DFT results

With r2SCAN meta-GGA, we obtain for orthorhombic MnCoSi (101) a surface energy of 1.88 J/m². With HSE06 hybrid DFT, we obtain for silver indium selenide (AgInSe2) (P3m1) a calculated least direct gap of 1.11 eV. As measured, AgInSe2 (I-42d) has a band gap of 1.18 eV.